## m-HfO2, defect pair of a N interstitial and a H interstitial (N(i)–H(i)), charge +1, spin 1/2, about C1 symmetry, nucleus: Hf with 7 O at 2.07 to 2.29 Å and 1 N at 2.69 Å, 2.69 Å from the atom with the most spin
DD-PBE0 on HSE06 geometries results
remark: this charge is never the stable one; the isotropic part lacks core polarization
isotropic hyperfine coupling constant of ¹⁷⁷Hf: -6.09 MHz
axial hyperfine constant b of hafnium-177 with A∥ = a + 2b: 0.28 MHz